Simulation summary

| Crystal | Space group | Theory | Total (electronic + ionic) dielectric constant |
|---|---|---|---|
| trigonal Bi₂In₄S₉ | P3̄c1 | r²SCAN | 26.3 |